Calculated properties

We ran r2SCAN+rVV10 on a free-standing (010) film of 10 cation layers cut from β (C2/m) Ga2O3 (indexed on a 12.2 × 3.0 × 5.8 Å cell, with 3 NH3 taken up on each face per 69 Å² cell) (remark: not checked against measurements) and found that its surface stress along the cell's 5.81 Å edge (positive if tensile) is 0.21 N/m, its surface stress perpendicular to the cell's 5.81 Å edge (positive if tensile) is -1.14 N/m and its magnitude of the shear surface stress along the cell's 5.81 Å edge is 0.49 N/m.